1. PF3 adsorbed on Mo/Si-terminated tetragonal MoSi2(110): rev-vdW-DF2 shortest adsorbate-to-substrate P–Mo bond distance 2.35 Å, F-P bond length of the adsorbed species 1.59 Å